Calculated properties

MACE-MPA-0+D3(BJ) (machine-learned potential) run on rhombohedral ScIn3O6 (space group No. 146) finished: minimum optical phonon frequency ω_min at the Γ point (imaginary modes negative) = 128.3 cm⁻¹
PET-MAD-S 1.6 (machine-learned potential) run on TiSiC2 (space group P3m1), -0.5% uniaxial strain along [0001] finished: minimum optical phonon frequency ω_min at the Γ point (imaginary modes negative) = 238.5 cm⁻¹
rev-vdW-DF2 run on trigonal PtS2 (space group No. 164) finished: minimum optical phonon frequency ω_min at the Γ point (imaginary modes negative) = 293.0 cm⁻¹
SevenNet-0 (machine-learned potential) run on tetragonal SrEuSe2 (space group No. 123) finished: minimum optical phonon frequency ω_min at the Γ point (imaginary modes negative) = 54.27 cm⁻¹
GGA-PBEsol run on hexagonal WB2 (space group No. 191), constrained to the MgB2 lattice finished: minimum optical phonon frequency ω_min at the Γ point (imaginary modes negative) = 125.7 cm⁻¹
r²SCAN run on Sc2Se2Te, sheet, in-plane εxx = εyy = +2.4% finished: minimum optical phonon frequency ω_min at the Γ point (imaginary modes negative) = 57.35 cm⁻¹
SevenNet-0 (machine-learned potential) run on trigonal Be3HgS2Se2 (space group No. 156) finished: minimum optical phonon frequency ω_min at the Γ point (imaginary modes negative) = 35.99 cm⁻¹
PET-MAD-S 1.6 (machine-learned potential) run on Sc2InN3 (space group P-3m1) finished: minimum optical phonon frequency ω_min at the Γ point (imaginary modes negative) = 134.3 cm⁻¹
PET-OMat-S (machine-learned potential) run on monoclinic Sn4InPdAu2 (space group No. 10) finished: minimum optical phonon frequency ω_min at the Γ point (imaginary modes negative) = 19.02 cm⁻¹
GGA-PBEsol run on rhombohedral Al2NP (space group No. 160), (0001) biaxial strain, ε∥ = +3%, ε⊥ = 0 finished: minimum optical phonon frequency ω_min at the Γ point (imaginary modes negative) = 150.6 cm⁻¹
GGA-PBEsol run on half-Heusler SnCoNb, -1.5% isotropic strain within the (001) plane finished: minimum optical phonon frequency ω_min at the Γ point (imaginary modes negative) = 205.3 cm⁻¹
GGA-PBE run on trigonal CdPb2Te3 (space group No. 164) finished: minimum optical phonon frequency ω_min at the Γ point (imaginary modes negative) = 29.38 cm⁻¹
CHGNet 0.3.0 (machine-learned potential) run on monoclinic WSn3O8 (space group No. 3) finished: minimum optical phonon frequency ω_min at the Γ point (imaginary modes negative) = 79.25 cm⁻¹
SevenNet-0+D3(BJ) (machine-learned potential) run on orthorhombic SnZnO2 (space group No. 74) finished: minimum optical phonon frequency ω_min at the Γ point (imaginary modes negative) = 42.68 cm⁻¹
GGA-PBE run on Ga2AlPAs2 (space group P3m1), +1% biaxial strain in the (0001) plane finished: minimum optical phonon frequency ω_min at the Γ point (imaginary modes negative) = 60.42 cm⁻¹
GGA-PBE run on defect chalcopyrite Al2ZnSe4, -3% strain along [001], no Poisson relaxation finished: minimum optical phonon frequency ω_min at the Γ point (imaginary modes negative) = 81.18 cm⁻¹
MACE-MPA-0 (machine-learned potential) run on trigonal ZnCdBeS3 (space group No. 156) finished: minimum optical phonon frequency ω_min at the Γ point (imaginary modes negative) = 49.11 cm⁻¹
GGA-PBEsol run on orthorhombic InS (space group No. 58) finished: minimum optical phonon frequency ω_min at the Γ point (imaginary modes negative) = 39.17 cm⁻¹
MACE-MPA-0+D3(BJ) (machine-learned potential) run on wurtzite GaN (space group P63mc) finished: minimum optical phonon frequency ω_min at the Γ point (imaginary modes negative) = 133.7 cm⁻¹
PET-OMat-S (machine-learned potential) run on trigonal ordered Cd0.5Zn0.5O (space group No. 156) finished: minimum optical phonon frequency ω_min at the Γ point (imaginary modes negative) = 69.87 cm⁻¹
r²SCAN run on cubic BaBrI (space group No. 216), under 4 GPa pressure finished: minimum optical phonon frequency ω_min at the Γ point (imaginary modes negative) = 105.5 cm⁻¹
rigid-ion Morse (force field) run on tetragonal Ti3CaBa2O9 (space group No. 123) finished: minimum optical phonon frequency ω_min at the Γ point (imaginary modes negative) = 92.53 cm⁻¹
CHGNet 0.3.0 (machine-learned potential) run on Ga2S3 (space group R-3c), +1.2% biaxial strain in the (0001) plane finished: minimum optical phonon frequency ω_min at the Γ point (imaginary modes negative) = -81.33 cm⁻¹
rev-vdW-DF2 run on orthorhombic ordered GeS0.5Se0.5 (space group No. 31) finished: minimum optical phonon frequency ω_min at the Γ point (imaginary modes negative) = 35.44 cm⁻¹
r²SCAN run on Sn3Si5 (space group P-43m) finished: minimum optical phonon frequency ω_min at the Γ point (imaginary modes negative) = 74.50 cm⁻¹
SevenNet-l3i5 (machine-learned potential) run on LaSbAl2O6 (space group I-42m) finished: minimum optical phonon frequency ω_min at the Γ point (imaginary modes negative) = -178.5 cm⁻¹
PET-OMAD-S (machine-learned potential) run on orthorhombic TiWO4 (space group No. 30) finished: minimum optical phonon frequency ω_min at the Γ point (imaginary modes negative) = -109.8 cm⁻¹
MACE-MPA-0 (machine-learned potential) run on tetragonal Pd3Ni3Sb2 (space group No. 119) finished: minimum optical phonon frequency ω_min at the Γ point (imaginary modes negative) = 55.51 cm⁻¹
GFN1-xTB (tight binding) run on MoZrSe4 (space group P-6m2), -2% biaxial strain in the (0001) plane (remark: doubtful: it relaxed to a cell whose proportions differ from the given one's by over 8%) finished: minimum optical phonon frequency ω_min at the Γ point (imaginary modes negative) = 17.37 cm⁻¹
GGA-PBE run on tetragonal Zr2InRbO6 (space group No. 121), under 4 GPa pressure finished: minimum optical phonon frequency ω_min at the Γ point (imaginary modes negative) = -145.8 cm⁻¹
revPBE+D3(BJ) run on wurtzite AlSb, under uniaxial strain of -1.5% in the [0001] direction finished: minimum optical phonon frequency ω_min at the Γ point (imaginary modes negative) = 41.05 cm⁻¹
PET-OMAD-S (machine-learned potential) run on orthorhombic Zn2CdPtSc2 (space group No. 38) finished: minimum optical phonon frequency ω_min at the Γ point (imaginary modes negative) = 39.41 cm⁻¹